| Compound | Symmetry | Case | Theory | Remark | Result | observed |
|---|---|---|---|---|---|---|
| PbZnS2 | R3m | F substituting for S (3-fold site), 1 in 14 | r2SCAN+rVV10 | - | substitution energy E_sub -0.86 eV | - |
| cubic Hf3NbN4 | Pm-3m | oxygen-for-nitrogen substitution (next to 6 Hf), 1/16 substitution | LDA | - | density of states within about 0.4 eV of the Fermi energy 0.371 states/eV per atom | - |
| orthorhombic KFe2S3 | Cmcm | neutral iron self-interstitial, 24-atom host supercell, chemical potentials taken from the elemental phases | PBEsol | doubtful | energy of formation 1.02 eV | - |
| (0001)-oriented trigonal nickel disilicide surface | P-3m1 | thickness t = 10.6 Å | revPBE | - | density of states within about 0.2 eV of the Fermi energy 0.469 states/eV per atom | - |
| cubic RbKTiCl6 | F-43m | vanadium-for-titanium substitution, 1/4 substitution | r2SCAN | - | computed energy gap between occupied and unoccupied states 0.000 eV | - |
| (0 1 0)-oriented orthorhombic zirconium titanate surface | P21212 | thickness t = 7.7 Å | PET-OMat-S (machine-learned potential) | - | E_surf 1.11 J/m2 | - |
| A-type yttria | P-3m1 | - | r2SCAN | - | computed Eg 4.69 eV | Y2O3 (Ia-3): band gap 5.6 eV (approximate) |
| NaNbO3 | R3c | F substituting for O, 1 in 18 | PBE | doubtful | net μ_spin per cell 0.247 μB; maximum site-projected spin moment 0.045 μB | - |